According to r²SCAN+U, Co2(AsO4)(OH) in Pnnm has a mean Bader basin volume (Co) of 10.0 Å³, a mean Bader basin volume (H) of 3.0 Å³, a mean Bader basin volume (As) of 7.7 Å³ and a mean Bader basin volume (O) of 14.6 Å³.
According to DFT-r2SCAN, intermetallic TbNi₃Ga₂ in P6/mmm has a mean Bader basin volume (Tb) of 16.6 Å³, a mean Bader basin volume (Ni) of 14.0 Å³ and a mean Bader basin volume (Ga) of 14.6 Å³.
According to DFT-r2SCAN, intermetallic Sc₃Mg₄Al in Immm has a bulk modulus of 53 GPa.
According to DFT-r2SCAN, intermetallic Rh₅CuGa₄ in P4/mmm has a colour CIELAB (L*) of 76, a colour CIELAB (a*) of 2, a colour CIELAB (b*) of 0.00 and a colour CIELAB (C*) of 2.
According to DFT-HSE06, K2Na2P4O12·2H2O in P-1 has a theoretical band gap of 7.33 eV.
At the DFT-r2SCAN level, Ti₃CSe₃ in P2₁/m shows a bulk modulus of 64 GPa.
According to r²SCAN shifted to the HSE06 gap, cubic FeS₂ has a direct absorption at 589 nm of 0.00 per μm and an efficiency of an ideal solar cell 0.5 μm thick by direct absorption of 8.0 %.
At the DFT-r2SCAN level, Mg2SnN in R-3m shows a theoretical band gap of 0.00 eV.